Simulation summary

sulfur-decorated oxygen vacancy close to the a-Al$_2$O$_3$/bixbyite-In$_2$O$_3$(001) interface, 0.0 Å into the bixbyite In2O3 from interface 1 / HSE06 (remark: one site in one model; shallow levels aren't counted) / stable defect charge q over the entire band gap of bixbyite-type In$_2$O$_3$ 0.00 e